First-principles data

With r2SCAN meta-GGA, we obtain for an O atom (bonded to 1 Ga and 2 Zn; 3.48 Å from the defect) at interstitial H (charge +1; as a hydroxyl; nearest metals Ga at 2.3 Å, Zn at 2.4 Å, Zn at 2.5 Å, Zn at 2.5 Å and Ga at 2.9 Å) in low-density amorphous InGaZnO4 (5.53 g/cm³) (remark: not checked against measurements; a learned potential made the glass; without the cell's charged background, about 0.2 eV higher per unit of positive charge; with the core hole its sign may differ) an initial-state contribution to the O 1s binding energy shift from the average over O atoms in the defect-free film of 0.11 eV and an initial-state oxygen 1s core-electron binding energy minus that of the same atom without the defect of 0.11 eV. With r2SCAN meta-GGA, we obtain for an O atom (bonded to 3 In; 3.34 Å from the defect) at interstitial H (charge +1; as a hydroxyl; nearest metals Ga at 2.5 Å, In at 2.7 Å, Zn at 2.8 Å, Ga at 3.1 Å and In at 3.1 Å) in amorphous InGaZnO_x (In/Ga/Zn molar ratio 3/2/1) (remark: not checked against measurements; a learned potential made the glass; includes a lasting rearrangement of the glass; without the cell's charged background, about 0.2 eV higher per unit of positive charge; with the core hole its sign may differ) an initial-state contribution to the O 1s binding energy shift from the average over O atoms in the defect-free film of 0.10 eV and an initial-state oxygen 1s core-electron binding energy minus that of the same atom without the defect of 0.13 eV.